Computed values

## MgCdSn₂O₆ [R3], gallium atom occupying a tin lattice site (GaSn) (site 1 of 2), substitution level 1/8
vdW-DF-cx results
net spin moment of the cell: 0.981 μB
largest spin moment on one atom: 0.105 μB

## GdInN2 [R-3m], neutral In vacancy, 28-atom cell
DFT (PBE) results
net spin moment of the cell: 46 μB
largest spin moment on one atom: 6.743 μB